DFT results

wurtzite GaN in P63mc, Mn on Ga's site next to a vacancy of N, charge 0, spin 5/2, about Cs symmetry, nucleus: Ga with 4 N at 1.91 to 1.96 Å, 3.19 Å from the atom with the most spin, mean of 2 alike | DD-PBE0 on HSE06 geometries | quadrupole coupling eQVzz/h of ⁶⁹Ga: -9.48 MHz | net spin on the atom (in its Voronoi cell): 0.010 electrons
beta-Ga2O3 in C2/m, Li on Ga's site next to N on O's site, charge +2, spin 1/2, on the Ga site with 4 O at a mean 1.84 Å and the O site with 3 Ga at a mean 1.87 Å, about C1 symmetry, nucleus: Ga with 4 O at 1.83 to 1.88 Å, 5.49 Å from the atom with the most spin | PBEsol on HSE06 geometries | quadrupole coupling eQVzz/h of ⁶⁹Ga: 14.4 MHz | net spin on the atom (in its Voronoi cell): 0.002 electrons
monoclinic zirconium oxide in #14, N atom occupying an O lattice site neighboring a Ga atom occupying a Zr lattice site, charge +3, spin 1/2, on the O site with 3 Zr at a mean 2.09 Å, about C1 symmetry, nucleus: Ga with 4 O at 1.86 to 1.97 Å and 1 N at 1.94 Å, part of the defect, 1.94 Å from the atom with the most spin | HSE06 | quadrupole coupling eQVzz/h of ⁶⁹Ga: 30.5 MHz | field-gradient asymmetry η: 0.86 | net spin on the atom (in its Voronoi cell): 0.016 electrons | net s spin on the atom (in its PAW sphere): 0.005 electrons | net p spin on the atom (in its PAW sphere): 0.012 electrons | net d spin on the atom (in its PAW sphere): 0.007 electrons
AlN (aluminum nitride), vacancy on the N sublattice neighboring a Ga atom occupying an Al lattice site, charge -2, spin 1/2, about Cs symmetry, nucleus: Ga with 3 N at 2.03 to 2.06 Å, part of the defect, 2.75 Å from the atom with the most spin | HSE06 | quadrupole coupling eQVzz/h of ⁶⁹Ga: -33.7 MHz | field-gradient asymmetry η: 0.02 | net spin on the atom (in its Voronoi cell): 0.053 electrons | net s spin on the atom (in its PAW sphere): -0.003 electrons | net p spin on the atom (in its PAW sphere): 0.008 electrons | net d spin on the atom (in its PAW sphere): 0.008 electrons
rutile SnO2 in P42/mnm, Al on Sn's site next to Ga on Sn's site, charge -1, spin 1/2, about Cs symmetry, nucleus: Ga with 6 O at 1.95 to 2.23 Å, part of the defect, 2.23 Å from the atom with the most spin | HSE06 | quadrupole coupling eQVzz/h of ⁶⁹Ga: 15.0 MHz | field-gradient asymmetry η: 0.62 | net spin on the atom (in its Voronoi cell): -0.006 electrons | net s spin on the atom (in its PAW sphere): -0.002 electrons | net p spin on the atom (in its PAW sphere): -0.004 electrons | net d spin on the atom (in its PAW sphere): -0.001 electrons
θ-aluminium oxide, N atom occupying an O lattice site neighboring a Ga atom occupying an Al lattice site, charge 0, spin 1/2, on the Al site with 4 O at a mean 1.77 Å and the O site with 3 Al at a mean 1.79 Å, about C1 symmetry, nucleus: Ga with 3 O at 1.82 to 1.86 Å and 1 N at 1.85 Å, part of the defect, 1.85 Å from the atom with the most spin | PBEsol on HSE06 geometries | quadrupole coupling eQVzz/h of ⁶⁹Ga: 20.9 MHz | net spin on the atom (in its Voronoi cell): 0.002 electrons
ordered Hf$_{0.5}$Zr$_{0.5}$O$_2$ in #7, Ga atom occupying a Hf lattice site neighboring a F atom occupying an O lattice site, polar orthorhombic phase, Hf and Zr in alternate (001) planes, charge -1, spin 1/2, on the O site with 2 Hf and 1 Zr at a mean 2.11 Å, about C1 symmetry, nucleus: Ga with 3 O at 1.97 to 2.00 Å, part of the defect and with the most spin | PBEsol on HSE06 geometries (remark: this charge is never the stable one) | quadrupole coupling eQVzz/h of ⁶⁹Ga: 18.9 MHz | net spin on the atom (in its Voronoi cell): 0.439 electrons
InGaZnO$_4$ (IGZO) in #10, Os atom occupying a Ga lattice site, Ga and Zn ordered in rows, charge 0, spin 3/2, about Cs symmetry, nucleus: Ga with 5 O at 1.92 to 2.00 Å, 3.19 Å from the atom with the most spin | DD-PBE0 on HSE06 geometries | quadrupole coupling eQVzz/h of ⁶⁹Ga: 14.3 MHz | net spin on the atom (in its Voronoi cell): -0.002 electrons